compound, space group, case, method, theoretical Eg (G0W0) [eV]
Sr4YBi2AlO12, P21/c, -, G₀W₀@r²SCAN, 3.64
TlIn2Ga2O6(AsO4), R-3, -, G₀W₀@r²SCAN, 2.86
Na4Si3B3O12Br, P-43n, -, G₀W₀@r²SCAN, 8.84
ordered GeSe1.5S0.5, I212121, -, G₀W₀@r²SCAN, 2.07
CHS3, P21, -, G₀W₀@r²SCAN, 3.01
Li2MgB4C4, P21/m, -, G₀W₀@r²SCAN, 1.46
Ra2PO2N2H, Pnma, -, G₀W₀@r²SCAN, 5.06
Nb5V7O30, P2, -, G₀W₀@r²SCAN, 3.13
CsAg, Fm-3m, -, G₀W₀@r²SCAN, 2.17
Ba2BiScO6, Fm-3m, against: water, G₀W₀@r²SCAN, 3.90
Sr3As2S6, C2/c, -, G₀W₀@r²SCAN, 2.41
ordered Pb2Zr0.5Ti0.5O6, Cmmm, -, G₀W₀@r²SCAN, 2.15
CsLiO, P4/nmm, -, G₀W₀@r²SCAN, 3.84
Mg2ScO2(BO3), Pbam, -, G₀W₀@r²SCAN, 8.11
Cd10P2O4S9F4, P1, -, G₀W₀@r²SCAN, 2.71
CsSi, C2/c, -, G₀W₀@r²SCAN, 2.55